Compound	Symmetry	Functional	Gap slope with pressure [meV/GPa]	Calculated gap slope with log volume [eV]	Calculated least direct gap slope with log volume [eV]	Hydrostatic bulk modulus [GPa]
orthorhombic NaSi$_2$N$_3$	Cmc2$_1$	r2SCAN	47.5	-9.47	-10.2	200